SevenNet-l3i5 (machine-learned potential) run on Zn2SSe (P4/mmm) finished: C44 = 40.90 GPa
PET-MAD-S 1.6 (machine-learned potential) run on LuRbF₄ (#166) finished: C44 = 30.13 GPa, Poisson's ratio (Voigt–Reuss–Hill average) = 0.299, longitudinal sound velocity v_l (polycrystalline) = 4.100 km s⁻¹, transverse wave speed c_T in a polycrystalline solid = 2.197 km s⁻¹, Debye temperature from elastic wave velocities = 288.0 K
PET-MAD-S 1.6 (machine-learned potential) run on Zn₆CdSe₃Te₄ (#160) finished: C44 = 20.51 GPa, Poisson's ratio (Voigt–Reuss–Hill average) = 0.293, longitudinal sound velocity v_l (polycrystalline) = 3.841 km s⁻¹, transverse wave speed c_T in a polycrystalline solid = 2.078 km s⁻¹, Debye temperature from elastic wave velocities = 230.7 K
PBE+D3(BJ) run on rhombohedral Sb₂Se₃ finished: C44 = 29.93 GPa